[hybrid DFT (HSE06)] Si2N2O [Cmc21], F on O's site next to F on O's site, in its lowest form at each charge (remark: not checked against measurements): defect relaxation volume for q = 0 = -4.6 Å^3, formation energy sensitivity to equibiaxial tensile strain in the (001) plane for the defect with charge 0, ∂E_form/∂ε = 156 meV/%, strain coefficient of the formation energy for uniaxial stress along [100], tension positive, charge state q = 0 = 136 meV/%
[hybrid DFT (HSE06)] C vacancy near the SiO2/4H-SiC(1-100) interface, in 4H-SiC, d = 5.6 Å from interface 2, site CN = 4 (Si) (remark: one site in one model; this method missed its lab check): +2/+1 CTL referenced to the 4H-SiC VBM = 1.55 eV, ε(+2/+1) relative to the conduction band minimum of 4H-SiC, measured downward = 1.59 eV, Fermi level above the amorphous SiO2 VBM at which charge states +2 and +1 have equal formation energy = 4.04 eV, E_c − E(+2/+1), amorphous SiO2 = 3.43 eV, +1/0 CTL referenced to the 4H-SiC VBM = 1.68 eV, ε(+1/0) relative to the conduction band minimum of 4H-SiC, measured downward = 1.45 eV